rev-vdW-DF2 run on reaction Ir(hfac)(CO)2(g) + 10 O3(g) + 5/2 H2(g) → Ir(s) + 7 CO2(g) + 10 O2(g) + 6 HF(g), hfac: hexafluoroacetylacetonate (remark: this method missed its lab check, putting depositions too far uphill) finished: electronic energy of reaction = -37.66 eV, free energy of reaction, ΔG_r, at 200 °C and a partial pressure of 1 bar for each gas = -43.96 eV, free energy of reaction, ΔG_r, at 300 °C and a partial pressure of 1 bar for each gas = -45.35 eV, free energy of reaction, ΔG_r, at 400 °C and a partial pressure of 1 bar for each gas = -46.71 eV
optB88-vdW on rev-vdW-DF2 geometries run on (111) face of bare silver, ordered monolayer of the carboxylic acid C7HF5O2 (R-COOH → RCOO* + ½ H2, R = pentafluorophenyl), packing density 2.78 molecules/nm², 1 per supercell (remark: not checked against measurements; noisy by about 0.05 eV) finished: substrate work function before coating = 4.79 eV
harmonic transition-state theory on rev-vdW-DF2 run on surface decomposition of AlClF* to AlCl* + F* on the Al termination of Ni₂Al₃(101̄1) (remark: this method missed its lab check on barriers) finished: decadic logarithm of the forward rate coefficient in s⁻¹ at 200 °C = 9.2, decadic logarithm of the forward rate coefficient in s⁻¹ at 300 °C = 9.8, decadic logarithm of the forward rate coefficient in s⁻¹ at 400 °C = 10.2, base-10 logarithm of the per-site reverse rate constant in s⁻¹ at 300 °C and unit coverages = 6.9
r2SCAN + T-matrix and Boltzmann transport run on AlN, As_Al, defect charge -1, spin moment 1 μ_B, n_def = 1×10²⁰ cm⁻³, scattering by free carriers excluded, direction-averaged (remark: this method missed its lab check on dopants that give free carriers; the defect's scattering is probably a little low; leaves out scattering by the defect's spin or reorientation) finished: drop in κ_lat at T = 300 K = 69 %, added lattice thermal resistivity Δ(1/κ_L) at 300 K = 6.6 m K/kW
r2SCAN molecular dynamics run on rearranged form of amorphous HfO2 with F, then modified (added HF: 1.7 per nm²), recoil ejection of HfF5 from the surface, one trajectory at a recoil energy of 10.25 eV, collective outward-normal kick to HfF₅ including bridging ligands, 1 Hf-O and 4 F-Hf surface bonds, Hf 1.84 Å below the highest atom, 1.19 nm² cell, 0 K (remark: may be off, as the trajectory didn't conserve energy well; a learned potential made the glass) finished: potential energy change ΔV at 20.8 fs along the trajectory = 1.71 eV, potential energy change ΔV at 43.3 fs along the trajectory = 3.42 eV, potential energy change ΔV at 71.8 fs along the trajectory = 4.75 eV, potential energy change ΔV at 103.3 fs along the trajectory = 5.16 eV, potential energy change ΔV at 140.8 fs along the trajectory = 5.38 eV, potential energy change ΔV at 184.3 fs along the trajectory = 5.93 eV
PBEsol on r2SCAN+rVV10 geometries run on (0001)-oriented wurtzite Zn₀.₆₇Mg₀.₃₃O between short-circuited silicon-terminated CoSi₂(111) electrodes, 8 cation planes thick, ordered alloy with zigzag chains of the rarer cation, fluorite-type CoSi2 strained to fit the film, single domain (remark: the same calculation in HSE06 missed its lab check; an electrode reconstructed; an interface reacted; a band edge is near the Fermi level in r2SCAN+rVV10, so carriers may spill into the film) finished: Φ_n (P pointing away from the interface) = -0.50 eV, E_C − E_F at the interface that the polarisation points towards = -0.18 eV, hole injection barrier at the electrode from which the polarization points away = 2.11 eV, E_F − E_V at the interface that the polarisation points towards = 1.79 eV
r2SCAN + T-matrix and Boltzmann transport run on Si, Rh_Si, charge state q = 0, spin S = 1/2 (remark: this method missed its lab check; leaves out scattering by the defect's spin or reorientation; rough, as its electronic state depends on the k-points) finished: k_L (300 K, defect conc. 1e17 cm⁻³) = 162 W/m·K, lattice thermal conductivity κ_L (300 K, 1e18 defects/cm³) = 148 W/m·K, lattice thermal conductivity at 300 K for a defect concentration of 1 × 10¹⁹ cm⁻³ = 108 W/m·K, phononic thermal conductivity at 300 K with 1 × 10²⁰ defects per cubic centimeter = 48.5 W/m·K
HSE06-D3(BJ) on r2SCAN+rVV10 geometries run on lone O₂ molecule on free-standing 2D h-BN with a tetravacancy of one N and its three neighbours, the pore rim of 6 atoms each carrying one H (remark: r2SCAN+rVV10 missed its lab check on the few such cases measured) finished: E(physisorbed system) − E(clean surface) − E(free adsorbate) = -0.111 eV
harmonic transition-state theory on r2SCAN+rVV10//rev-vdW-DF2 run on elementary step cyclo[CCHCHCHCHCH]_ads → CHCHCHCHCHC_ads at the Al/Ru-terminated RuAl(110) surface (remark: the same calculation in rev-vdW-DF2 missed its lab check on barriers; the slab's lower magnetic state isn't used) finished: decadic logarithm of the forward rate coefficient in s⁻¹ at 200 °C = 8.6, decadic logarithm of the forward rate coefficient in s⁻¹ at 300 °C = 9.4, decadic logarithm of the forward rate coefficient in s⁻¹ at 400 °C = 10.0, log10 of the reverse rate coefficient in s⁻¹ at 300 °C = 6.9
PBEsol ΔSCF on HSE06 geometries run on HfO2/SiO2 on Si0.75Ge0.25(001) strained to Si, Si atom (bonded to 1 H at 1.46 Å and 3 O at 1.63 Å; bonded to the added H; 2.1 Å into the amorphous SiO2 from the Si0.75Ge0.25/SiO2 interface at the channel's lower face) at interstitial H (charge -1; 2.0 Å into the amorphous SiO2 from the Si0.75Ge0.25/SiO2 interface at the channel's lower face) in a stack (remark: atoms' shifts narrowly missed their lab check; one small model of the interface; the alloy is an ordered stand-in; atoms move off their sites; the frozen core made Si's shifts 12% too large in test molecules) finished: E_B(Si 2p, with defect) − E_B(Si 2p, same atom without defect) = -1.33 eV, initial-state term of ΔE_B(Si 2p) relative to the same atom in the defect-free model = -1.37 eV, core-hole screening contribution to the Si 2p shift with respect to the same atom in the absence of the defect = 0.04 eV
harmonic transition-state theory on rev-vdW-DF2 run on elementary step CH₃CH₂OH* → CH₃CH₂O* + H* on the Rh(111) surface precovered by 2.5 Me-amd nm⁻², 1.57 nm² cell, Me-amd: N,N'-dimethylacetamidinate (remark: this method missed its lab check on clean surfaces' barriers) finished: decadic logarithm of the forward rate coefficient in s⁻¹ at 200 °C = 6.3, decadic logarithm of the forward rate coefficient in s⁻¹ at 300 °C = 7.3, decadic logarithm of the forward rate coefficient in s⁻¹ at 400 °C = 8.0, base-10 logarithm of the per-site reverse rate constant in s⁻¹ at 300 °C and unit coverages = 6.5
PBEsol + non-self-consistent spin-orbit coupling on rescaled r2SCAN geometries run on HfSi₂ (Cmcm), self-supporting film (orientation (010), thickness 3.89 nm), 26-atomic-layer slab, both surfaces Si-terminated, unrelaxed spacing of 2.10 Å to the subsurface Hf layer, T = 300 K, transport along [001] (remark: not checked against measurements) finished: conductance per unit width in the ballistic limit (Fermi energy shifted by -0.2 eV) = 19.2 G₀/nm, conductance per unit width in the ballistic limit (Fermi energy shifted by -0.1 eV) = 18.7 G₀/nm, conductance per unit width in the ballistic limit (Fermi energy shifted by +0.1 eV) = 19.6 G₀/nm, conductance per unit width in the ballistic limit (Fermi energy shifted by +0.2 eV) = 21.1 G₀/nm
RPBE on r2SCAN geometries run on RuTi (Pm3̄m), vacancy-mediated Cr diffusion, Ru sublattice, paired with V_Ru, rich limits at the elemental references or the onset of spontaneous vacancy formation, other compounds not considered (remark: the same calculation in r2SCAN missed its lab check; an upper bound; diffusion in real samples may be far faster) finished: activation energy for diffusion including vacancy formation in the ruthenium-rich limit = 6.48 eV, activation energy for diffusion including vacancy formation in the titanium-rich limit = 5.00 eV
ωB97M-V/C-PCM//B3LYP-D4 run on rupture of the Si–N linkage of Si(NH₂)(OH)₂–N(SiH₃)₂ (a molecular model of silicon nitride) by H₃PO₄ and H₃O⁺ acting together in water, 3 extra explicit H2O, [preassociated etchant] = 1 M, associative mechanism (remark: this method missed its lab check; probably overstates the barrier, as another protonated group would leave first; ωB97M-V's Si-N barriers are far below those from measured etch rates) finished: effective activation Gibbs energy at 25 °C (maximum rise above the lowest preceding minimum, reactants included) = 56.7 kJ mol⁻¹, log₁₀(k_TST/s⁻¹) per bond (25 °C, [preassociated etchant] = 1 M) = 2.9
HSE06 on r2SCAN+rVV10 geometries run on (Al, V) co-doped monoclinic ZrO₂ (P21/c) with 3.12% Al and 3.12% V on the cation sites, fully relaxed, single Zr₃₀AlVO₆₄ SQS (remark: not checked against measurements) finished: highest occupied state relative to that of the ferroelectric Pca2_1 phase (anion alignment) = 0.03 eV, conduction-band offset relative to the polar Pca21 phase (anion-aligned) = 0.06 eV
PBE0-D3(BJ) on r2SCAN+rVV10 geometries run on a-Si₂N₂O, reaction Si-N + HCl → Si-Cl + H-N of one molecule with one Si-N bond, at one Si–N bond (1.72 Å) chosen for its low-lying transition state, where the attacked Si has 1 O and 3 N neighbors and the leaving N has 3 Si, at 87° and 122° to the bond (remark: a learned potential made the glass; the attacked bond doesn't fully break) finished: calculated HOMO–LUMO gap of the product cell at Γ = 4.97 eV